Computed values

HSE06 gives Sc2SnTe in I-42d (remark: doubtful: it includes the strain energy of another functional's geometry) a formation energy per atom of -0.50 eV per atom.